Simulation summary

crystal & system & method & shortest nonbonded distance from adsorbate H to surface Cu [Å] & largest change in C-H bond length on adsorption [Å] \\
\hline
CH$_{4}$/Cu(111), clean surface & molecularly adsorbed at 1.14 per nm² & r2SCAN+rVV10 & 2.84 & 0.003 \\